| Compound | Space group | System | Method | Calculated band gap [eV] |
|---|---|---|---|---|
| LaLuAl2O6 | R32 | -1.2% biaxial strain in the (0001) plane | rSCAN | 5.4 |